## cyclo-CCHCH(O)CH2CH2CH adsorbed on W(110)
rev-vdW-DF2 results
total net Bader charge summed over the adsorbate atoms: -1.75 e
ΔWF on adsorption, 1.14 nm² per adsorbate: -0.75 eV
top harmonic vibrational frequency of the adsorbed species: 3008 cm⁻¹

## wurtzite AlN co-doped with Be (8.33% of cation sites) and Ge (8.33% of cation sites), stress-free, one quasi-random Al40Be4Ge4N48 cell
HSE06 results
remark: not checked against measurements
a-axis lattice constant: 3.087 Å
c lattice parameter: 4.945 Å

## gas-phase DEA channel TaO(OH)3 + e⁻ → TaO(OH)2 + OH⁻
B2GP-PLYP-D3(BJ)//ωB97X-D3(BJ) results
remark: not checked against measurements
thermochemical threshold at 0 K: 3.79 eV

## amorphous Ga-Zn oxide (Ga:Zn = 1:2), Ga atom (bonded to 4 O at 1.80 to 1.87 Å) (the 3rd highest in coupling of 3 such), defect-free, quenched sample 2
LAK on r2SCAN geometries results
remark: such values missed their lab check; a learned potential made the glass
⁷¹Ga C_Q: -17.6 MHz

## Cu2Mo3Se4 in P-1, r2SCAN structure, axes a < b < c
LAK results
Fermi velocity averaged over the Fermi surface: 1.73 ×10⁵ m/s

## a single S adatom on Mo(110)
r2SCAN+rVV10 results
d_min(adatom–Mo) at the saddle point of the lowest-energy hopping path: 2.35 Å
adatom height at the transition state of the easiest hop, relative to the clean surface's outermost atom: 1.88 Å
atoms-in-molecules (AIM) charge at the saddle point of the minimum-barrier hop: -0.84 e
adatom local spin magnetic moment, magnitude, by Hirshfeld analysis at the saddle of the minimum-barrier hop: 0.00 μ_B

## a-InGaZnO (In:Ga:Zn = 2:2:1), Ga atom (bonded to 4 O; 3.91 Å from the defect) at interstitial H (charge -1; as a hydroxyl; nearest metals Zn at 2.3 Å, Ga at 2.4 Å, Ga at 2.4 Å, In at 2.8 Å and In at 2.9 Å)
r2SCAN results
remark: such values missed their lab check; a learned potential made the glass; it may ionize in a larger cell; metals trap two of the electrons, and in HSE06 such forms are almost never as stable as charge +1; the sign means little, as η is near 1
⁷¹Ga C_Q: -8.0 MHz
quadrupolar asymmetry: 0.94

## N at the Σ11 (113)[1-10] STGB of Cu (fcc), interstitial, 4.72 solute atoms per nm²
r2SCAN results
nearest-neighbour N–Cu spacing (minimum): 1.95 Å
Bader charge of the N solute: -1.22 e
segregation-induced normal expansion of the grain boundary, relative to the undecorated boundary: 0.16 Å

## gas-phase dissociative electron attachment e⁻ + GaMe2(SiCl3) → GaMe2 + SiCl3⁻
PBE0-D3(BJ)//ωB97X-D3(BJ) results
remark: not checked against measurements
thermochemical threshold at 0 K: 0.24 eV

## quartz (O2Si) in P3_221, Al-F pair (Al_Si–F_O), charge +1, spin 1/2, about C1 symmetry, nucleus: Al with 3 O at 1.65 to 1.72 Å and 1 F at 1.81 Å, part of the defect, 1.72 Å from the atom with the most spin
HSE06 results
remark: HSE06, which gave the structure, may spread the hole too far; the isotropic part lacks core polarization
²⁷Al principal hyperfine constant Aii (smallest in magnitude): -36.0 MHz
intermediate-magnitude principal value of the ²⁷Al hyperfine tensor: -38.4 MHz
aluminum-27 A-tensor principal value with the largest magnitude: -39.3 MHz

## substitutional Ti on the W site in freestanding 2H-WSe2 monolayer
dielectric-dependent range-separated hybrid r2SCAN results
remark: such values missed their lab check
E(0/+) - E_VBM: 0.20 eV
E_CBM - E(0/+): 2.38 eV
charge-state transition energy E(+1/0) on the absolute vacuum scale: -5.57 eV
E(-/0) - E_VBM: 1.04 eV
E_CBM - E(-/0): 1.54 eV
charge-state transition energy E(0/-1) on the absolute vacuum scale: -4.73 eV

## otherwise H-terminated Si(001)-2×1, band of the antisymmetric Si-H stretch of SiH3 bonded to Si (2 modes per cell) at the reacting site after the step Si2H6(g) → Si2H5* + H* (at the two atoms of one dimer (bare Si and bare Ge)), 2.4 nm² cell
r2SCAN+rVV10 results
remark: not checked against measurements; this method's intensities are noisy on Si and Ge, and weak ones by twofold or more; the product may have lower forms
per-cell infrared absorption intensity for light polarized normal to the surface: 67 km/mol

## gaseous IrFCl3, name: trichlorofluoroiridium
B2GP-PLYP-D3(BJ)//ωB97X-D3(BJ) results
remark: not checked against measurements
adiabatic ionisation energy: 9.79 eV
electron affinity (vertical): 4.22 eV
adiabatic electron affinity: 4.39 eV
anion VDE: 4.55 eV

## gaseous Mn(dmamp)2, dmamp: 1-dimethylamino-2-methyl-2-propoxo
PBE0-D3(BJ) results
molecular dipole moment: 3.81 D
ε_HOMO: -4.90 eV
calculated H-L gap: 4.53 eV
ZPE: 1047.8 kJ/mol
S° at T = 298 K: 639 J/(mol K)
harmonic IR peak position of the most intense band: 3002 cm⁻¹

## the gas-phase reaction Si(NMe2)3(SH) → Si(NMe2)3 + SH
CCSD(T)//PBE0-D3(BJ) results
remark: not checked against measurements
BDE at 298 K: 396.8 kJ/mol

## AsPtY in P6_3/mmc
r2SCAN results
cell parameter a: 4.266 Å
unit-cell parameter c: 15.373 Å
expt.: a = 4.25, c = 15.165 Å (AlB2-derivative)